Formula & Symmetry & System & Functional & Remark & Minimum distance from C to its nearest neighbors [Å] \\
\hline
orthorhombic Mo$_{6}$B$_{3}$C & Amm2, orthorhombic & (001) biaxial strain, ε = -0.5% & DFT (r2SCAN) & doubtful: two programs disagree under PBEsol & 2.058 \\